Computed values

compound & case & method & remark & length of the breaking Ir-O bond in the transition state [Å] & abs(ν$_{imag}$) at the TS, rigid slab [cm^-1] & Q$_{ads}$^TS (Bader, net) [e] & ΔE$_{ZPE}$‡ for the forward reaction [eV] \\
\hline
step Ir(acac)(CO)$_2$* → Ir(CO)$_2$* + acac* on an Ir(111) slab carrying 3.7 preadsorbed NH per nm² & 1.61 nm² cell, acac: acetylacetonate & rev-vdW-DF2 & the layer has a lower arrangement that the search missed; the barrier may be far too high, as the path may not begin at the reactant's lowest pose; the layer rearranges into a higher form than its reference, and a lower one may exist; the search may have missed a lower arrangement of the layer; DFT didn't follow the whole path & 2.50 & 46 & -0.62 & -0.07 \\